DFT results

We ran r2SCAN with HSE06 band edges on a Sb$_{Ge}$ center in monoclinic CaMg$_{3}$GeN$_{4}$ (No. 8) (in equilibrium with the host's decomposition products) and found that its formation energy with Fermi level at valence band top (charge +1) is 0.99 eV. We ran r2SCAN+rVV10 with HSE06 band edges on a N$_{Te}$ center in tetragonal Cu$_{2}$BeSiTe$_{4}$ (No. 121) and found that its transition level above valence band (0/-1) is 0.04 eV and its transition level below conduction band (0/-1) is 0.78 eV. When the monoclinic V$_{4}$W$_{4}$Mo$_{3}$ (80-1) surface (No. 12) (V$_{4}$W$_{4}$Mo$_{3}$ termination above V$_{4}$W$_{4}$Mo$_{3}$) is calculated with DFT (r2SCAN), the surface energy is 3.16 J/m2. We ran hybrid DFT (HSE06) on the (110) face of monoclinic AgO5PSn (C2/c, #15) (outermost layer Ag, subsurface O and OP, from the bulk band edges) and found that its ionization energy is 6.92 eV. When the Li$_{Ga}$–In$_{Ga}$ center in β-gallia is calculated with hybrid DFT (HSE06) (remark: the host may rearrange around In_Ga–Li_Ga(+2)), the binding energy (positive if they attract) (In_Ga(0) + Li_Ga(+1) + h⁺ → In_Ga–Li_Ga(+2)) is 0.31 eV. When a random substitutional alloy of ZnV$_{0.75}$Al$_{1.25}$O$_{4}$ (No. 141) is calculated with r2SCAN+U, the mean nearest neighbour distances (V–O) is 2.02 Å and the mean nearest neighbour distances (Al–O) is 1.92 Å. When Ge vacancy in SnGeS3 (P21/c) is calculated with r2SCAN+rVV10 with HSE06 band edges (remark: further charges may be stable), the transition level above valence band (+2/0) is 0.55 eV, the transition level below conduction band (+2/0) is 1.61 eV, the transition level above valence band (0/-2) is 0.66 eV, the transition level below conduction band (0/-2) is 1.51 eV, the transition level above valence band (-2/-4) is 0.81 eV and the transition level below conduction band (-2/-4) is 1.35 eV. When the (110) surface of Er5Au2Sb (I4/mcm) (ending in half a plane of Er over Er2Sb2) is calculated with DFT (r2SCAN), the work function is 3.20 eV.